Simulation summary

AgNb₂O₆ [P2₁/c]
functional: r²SCAN
electron mass (along b): 3.1 m_e
electron mass (at 3° from a): 3.8 m_e
electron mass (at 3° from the normal to the ab plane): 13 m_e

Tl₂SrNpSe₄ [P2/m]
functional: r2SCAN+rVV10
electron mass (along b): 2.4 m_e
electron mass (at 2° from a): 2.4 m_e

Sr₂TeO₅ [Cmcm]
functional: r²SCAN
electron mass (along a): 0.46 m_e
electron mass (along c): 0.61 m_e
electron mass (along b): 0.86 m_e

C₄H₇N₃O₂ [P2₁/c]
functional: r2SCAN+rVV10
electron mass (at 8° from [10−1]): 4.4 m_e
electron mass (along b): 6.1 m_e
electron mass (at 6° from [101]): 11 m_e

Ag2NpO4 [C2/m]
functional: r²SCAN
electron mass (along b): 2.0 m_e
electron mass (along c): 14 m_e

La₂SnSe₄ [C2/m]
functional: r2SCAN+rVV10
electron mass (at 24° from [101]): 0.38 m_e
electron mass (along b): 0.56 m_e
electron mass (at 15° from [10−1]): 12 m_e

Rb2Pt(CO3)2 [C2/m]
functional: r²SCAN
electron mass (along b): 0.33 m_e
electron mass (along c): 4.2 m_e

Cs2PuI2Cl4 [C2/m]
functional: r2SCAN+rVV10
electron mass (at 17° from the normal to the ab plane): 6.1 m_e
electron mass (along b): 17 m_e

C₁₆H₁₀F₂N₂ [P2₁/c]
functional: r2SCAN+rVV10
electron mass (at 9° from the normal to the bc plane): 2.2 m_e
electron mass (at 9° from c): 2.5 m_e
electron mass (along b): 9.2 m_e

SnNb(PO₄)₂ [C2/m]
functional: r²SCAN
electron mass (along b): 4.6 m_e
electron mass (normal to the bc plane): 4.8 m_e
electron mass (along c): 12 m_e

BaCaMnSe3 [Cmcm]
functional: r2SCAN+rVV10
electron mass (along a): 0.43 m_e
electron mass (along b): 0.67 m_e
electron mass (along c): 0.80 m_e

Rb₄OICl [Cmcm]
functional: r2SCAN+rVV10
electron mass (along c): 0.40 m_e
electron mass (along a): 0.40 m_e
electron mass (along b): 0.47 m_e

Cs2HfF6 [P-3m1]
functional: r²SCAN
electron mass (in the ab plane): 0.99 m_e
electron mass (along c): 0.85 m_e

CaAg₂ZnF₈ [P1̄]
functional: r²SCAN
electron mass (at 4° from [01−1]): 7.4 m_e
electron mass (at 18° from [1−1−1]): 11 m_e
electron mass (at 19° from a): 37 m_e

wurtz-kesterite Ag₂FeSiS₄
functional: r²SCAN
electron mass (along c): 3.8 m_e
electron mass (along b): 4.6 m_e
electron mass (normal to the bc plane): 35 m_e

TlBa2YF8 [I-4m2]
functional: r²SCAN
electron mass (in the ab plane): 0.95 m_e

Sr₃DyRhO₆ [R3̄c]
functional: r²SCAN
electron mass (in the ab plane): 6.0 m_e
electron mass (along c): 3.9 m_e

K₂P₂O₅F₂ [C2/c]
functional: r²SCAN
electron mass (at 3° from [101]): 0.52 m_e
electron mass (along b): 0.57 m_e
electron mass (at 27° from [10−1]): 0.61 m_e

CaCo(AsO₄)F [C2/c]
functional: r2SCAN+U
electron mass (at 3° from [10−1]): 0.46 m_e
electron mass (along b): 0.48 m_e
electron mass (at 7° from [101]): 0.53 m_e

AsOCl [C2]
functional: r2SCAN+rVV10
electron mass (at 6° from [10−1]): 0.45 m_e
electron mass (along b): 1.7 m_e
electron mass (at 25° from [101]): 3.8 m_e

LaSeF [P63/mmc]
functional: r2SCAN+rVV10
electron mass (in the ab plane): 0.87 m_e
electron mass (along c): 1.4 m_e

red bronze KMo₃O₉ [C2/m]
functional: r2SCAN+U
electron mass (along b): 0.40 m_e

K2CoPd2O6 [C2/m]
functional: r2SCAN+U
electron mass (at 20° from a): 1.3 m_e
electron mass (along b): 1.8 m_e
electron mass (at 10° from [101]): 7.5 m_e

LiCuPu₂O₂Se₂ [P4̄m2]
functional: r²SCAN
electron mass (in the ab plane): 2.8 m_e